Simulation summary

According to PBEsol ΔSCF on r²SCAN+rVV10 geometries, a surface Mo atom (bonded to H, O and 10 Mo; 1.1 Å below the adsorbate-free surface's top heavy atom) beside the adsorbed product of the step N2H4 → NHNH2* + H* (N2H4 dissociates at a bond to H) on Mo(110), with half a layer of O in threefold hollows (2×1) (coverage 0.89 per nm²) (remark: the product may have lower forms) has an EB(Mo 3d5/2) (EF = 0, calibrated to one experimental line) of 228.04 eV and a Mo 3d5/2 core-level shift with respect to the substrate line of 0.15 eV. According to PBE0-D3(BJ)//ωB97X-D3(BJ), the gas-phase dissociative electron attachment e⁻ + MoCl4(PMe3) → MoCl3(PMe3)⁻ + Cl (remark: not checked against measurements) has a thermodynamic threshold energy at 0 K of 1.28 eV. According to HSE06 (relaxed in HSE06), an O vacancy in amorphous In-Zn oxide (In:Zn = 1:2) (156-atom sample no. 6, Fermi level at the conduction band minimum, against ½O2) (remark: a learned potential made the glass; not checked against measurements) has a formation energy of the most favorable site in the +2 charge state of 2.08 eV and a formation energy of the most favorable site in the 0 charge state of 2.82 eV. At the ωB97M-V//ωB97X-D3(BJ) level, the gas-phase dissociative ionization e⁻ + HfCl(OH)3 → Hf(OH)3 + Cl⁺ + 2 e⁻ (remark: not checked against measurements) shows a thermodynamic threshold energy at 0 K of 18.40 eV. At the DFT (r2SCAN) level, a defect pair of hafnium on the silicon site and carbon on the silicon site in alpha-quartz silicon dioxide (P3221) (charge 0, atom: C with 4 O at 1.36 to 1.41 Å, part of the defect) shows a QTAIM atomic charge of C in the ground state of 2.31 e. According to ωB97X-D3(BJ), the exit-channel complex of the protolysis InCl3(g) + HI(g) → InCl2I(g) + HCl(g) (spin singlet) has a length of the In–Cl bond that is cleaved in the reaction of 2.78 Å, a bond order (Mayer) of the In–Cl bond broken on going from reactants to products of 0.30, a length of the H–I bond that is cleaved in the reaction of 4.68 Å, a bond order (Mayer) of the H–I bond broken on going from reactants to products of 0.00, a r_In–I (bond formed during the reaction) of 2.59 Å and a MBO(In–I) for the bond formed during the reaction of 1.11. At the CCSD(T)//ωB97X-D3(BJ) level, the gas-phase dissociative ionization e⁻ + SeOF → SeO⁺ + F + 2 e⁻ (remark: not checked against measurements) shows a thermodynamic threshold energy at 0 K of 13.27 eV. At the DFT (r2SCAN) level, Gd on Zn's site in Zn2SnO4 (P4122) (on the 4c site with 4 O neighbours at a mean 1.99 Å) shows a Bader charge of the Gd atom in charge state +1 of 2.19 e. According to hybrid DFT (HSE06), a Ga atom (bonded to 4 N at 1.90 to 1.93 Å; 1.9 Å from the defect's centre; 1.5 Å into the GaN from the interface at the N face (000-1) of GaN) at an N dangling bond (backed by three Ga) (charge 0; spin moment 1 μB; 1.0 Å into the GaN from the interface at the N face (000-1) of GaN) in a stack of GaN capped with SiO2 on its polar surfaces (remark: one small model of the interface) has a ground-state Ga partial charge from intrinsic atomic orbitals of 0.87 e. At the DD-RSH-CAM level, phosphorus on the magnesium site in rutile magnesium fluoride shows a 300 K emission peak width (FWHM) for capture of a VBM hole by the 0 charge state of 1.18 eV. According to RPBE//rev-vdW-DF2, Al(dmap)Cl adsorbed on Al-terminated θ-CuAl2(001) (dmap: 1-dimethylamino-2-propoxide) (remark: the same calculation in rev-vdW-DF2 missed its lab check) has a formation energy (against Al(s), CH4(g), H2O(g), NH3(g), HCl(g) and H2(g)) of 2.85 eV. According to r²SCAN-D4//ωB97X-D3(BJ), the gas-phase dissociative ionization e⁻ + SiMeCl → SiCl + CH3⁺ + 2 e⁻ (remark: not checked against measurements) has a thermodynamic threshold energy at 0 K of 13.04 eV. At the ωB97M-V//r²SCAN+rVV10 level, the reaction Hf* + F* + SiH4(g) → HfH* + SiH3F(g) at a top Hf atom (originally bonded to 6 F) on (100) HfF4 (periodic surface cell, 1.52 nm² in area) (remark: not checked against measurements) shows a ΔE_uptake of the ligand of 1.18 eV. According to HSE06 on r²SCAN geometries, an O atom (bonded to 1 In and 3 Zn; 2.61 Å from the defect) at an O vacancy holding two H (charge 0; as two H on metals; the missing O was bonded to 1 In, 1 Ga and 2 Zn; nearest metals Ga at 1.9 Å, Zn at 2.1 Å, Zn at 2.1 Å, In at 2.4 Å and Zn at 3.3 Å) in amorphous indium gallium zinc oxide with an atomic ratio of In:Ga:Zn = 2:1:3 (remark: such values missed their lab check; a learned potential made the glass) has a C_Q (e²qQ/h) of ¹⁷O of 1.63 MHz. According to HSE06 (partly with r²SCAN force constants) + T-matrix and Boltzmann transport, silicon on the aluminum site in B3 aluminum arsenide (defect charge +1, conc. 1E20 cm-3, temp. 300 K, relaxation-time approx., w/o free-carrier scattering) (remark: the same calculation in r2SCAN missed its lab check on dopants that give free carriers; the defect's scattering is probably a little low) has a frequency at which the cumulative κL reaches 50% of its total of 2.1 THz and a cutoff phonon mean free path for 50% accumulation of κ_lat of 380 nm. At the B2GP-PLYP-D3(BJ)//ωB97X-D3(BJ) level, the gas-phase dissociative ionization e⁻ + BH(OiPr) → B(OiPr) + H⁺ + 2 e⁻ (remark: not checked against measurements) shows a thermodynamic threshold energy at 0 K of 15.96 eV.